DFT results

When the reaction [C6H5N]H* + AlH3(NMe3) → [C6H5N]AlH2(NMe3)* + H2 (AlH3(NMe3) = trihydrido(trimethylamine)aluminium) at a full inhibitor layer of aniline (bound by aniline → C6H6N* + ½ H2; 4.5 per nm²) on clean TiN(100) surface (cell footprint 1.78 nm², gas pressure set to 10 Pa) is calculated with transition-state theory on rev-vdW-DF2//r2SCAN+rVV10 (remark: not checked against measurements; its electronic state is in doubt; with estimated vibrations), the activation energy of the reaction from the adsorbed state, from the local Arrhenius slope at 250 °C is 2.25 eV and the log10 of the rate constant from the adsorbed state in s⁻¹ at 250 °C is -9.2.

We ran transition-state theory on r2SCAN+rVV10 on the reaction Si-H* + HfCp(NMe2)3 → Si-NMe2* + HfH(C5H5)(NMe2)2 (HfCp(NMe2)3 = (cyclopentadienyl)tris(dimethylamido)hafnium) on α-cristobalite SiO2(101) with 4.9 Si-H per nm² (1.63 nm² cell, gas at 10 Pa) (remark: this method missed its lab check on sticking probabilities) and found that its activation energy of the reaction from the adsorbed state, from the local Arrhenius slope at 250 °C is 0.70 eV, its lg(A/s⁻¹) for the forward reaction of the adsorbed reactant, T = 250 °C is 10.6, its log10 of the rate constant from the adsorbed state in s⁻¹ at 250 °C is 3.8, its log k_b (base 10, backward reaction, s⁻¹) at 250 °C is 11.1 and its lg of the reactive collision probability at the surface at 250 °C is -10.0.